Calculated properties

Calculations on Ni6TiSi4 in P-6m2 with r2SCAN yield a calculated energy band gap of 0.00 eV.